Computed values

Calculations on FeCoPdNi (P4mm) with DFT (PBEsol) yield a K<sub>0</sub> of 215 GPa.
With SevenNet-0 (machine-learned potential), we obtain for Mn3Al3Si2Ge (Fmm2) an E<sub>f</sub> of -0.33 eV per atom.
With r2SCAN meta-GGA, we obtain for Hf<sub>3</sub>Ru<sub>2</sub>Pd (P4/mmm) an a of 3.208 Å, a c-axis lattice parameter of 10.08 Å, a mass density of 13.51 g/cm^3, a mean NN distance of 2.805 Å and a shortest interatomic distance of 2.786 Å.
Calculations on ZrGeO<sub>4</sub> (I4<sub>1</sub>/amd) with DFT-LDA yield an E<sub>f</sub> of -3.02 eV per atom.
Calculations on substitutional Zn on the Cd site (Zn<sub>Cd</sub>) (site 2 of 3) in ordered Mg<sub>0.125</sub>Cd<sub>0.875</sub>O (P3m1) (substitution level 1/21) with HSE06 hybrid DFT (remark: doubtful: it includes the strain energy of another functional's geometry) yield a ΔE<sub>sub</sub> of -0.82 eV.
With r²SCAN+rVV10, we obtain for the MgZrSn (100) surface (P4/nmm) (t<sub>film</sub> = 10.2 Å) a specific surface energy of 1.49 J/m².
With DFT (PBEsol), we obtain for the Pt<sub>2</sub>Ni (001) surface (I4<sub>1</sub>/amd) (t<sub>film</sub> = 17.1 Å) a net magnetization of 0.45 Bohr magnetons per atom.
With r2SCAN meta-GGA, we obtain for a neutral O interstitial in LiVO2 (I41/amd) (32-atom cell) (remark: doubtful: two programs disagree under PBEsol) a density of states within about 0.4 eV of the Fermi energy of 0.249 states/eV per atom.
Calculations on substitutional Si on the In site (Si<sub>In</sub>) in BaInSnH (P3m1) (substitution level 1/9) with r²SCAN+rVV10 (remark: doubtful) yield a ΔE<sub>sub</sub> of 0.90 eV.
Calculations on substitutional Ge on the Sn site (Ge<sub>Sn</sub>) in Ti<sub>3</sub>Sn (Pm-3m) (substitution level 1/8) with BEEF-vdW yield a ΔE<sub>sub</sub> of -0.50 eV.
With DFT-LDA, we obtain for a neutral Se vacancy (next to 1 Sn and 2 Zr) in Hf2ZrSn2Se10 (P-1) (30-atom cell, from the pure elements) (remark: doubtful: it includes the strain energy of another functional's geometry) a defect formation enthalpy ΔH<sub>f</sub> of 1.29 eV.
Calculations on the UIrSn (10-10) surface (P-62m) (t<sub>film</sub> = 6.3 Å) with DFT (PBEsol) yield a specific surface energy of 1.65 J/m².
With r2SCAN meta-GGA, we obtain for Nb<sub>6</sub>CoRh (Pm-3) a K<sub>0</sub> of 207 GPa.
With PET-OMat-S (machine-learned potential), we obtain for substitutional Ni on the Pd site (Ni<sub>Pd</sub>) in W<sub>2</sub>Ir<sub>9</sub>Pd (P4/mmm) (substitution level 1/4) a ΔE<sub>sub</sub> of -0.10 eV.
With r2SCAN meta-GGA, we obtain for a neutral Zn vacancy (site 2 of 6) in BePbZn6S8 (Cm) (32-atom cell, from the pure elements) a defect formation enthalpy ΔH<sub>f</sub> of 3.52 eV.
With r2SCAN meta-GGA, we obtain for V<sub>7</sub>SiAl<sub>4</sub>C<sub>4</sub> (C2/m) (two dopants in close proximity) a density of states within about 0.4 eV of the Fermi energy of 0.508 states/eV per atom and an energy change ΔE on forming the pair from isolated defects of -0.067 eV.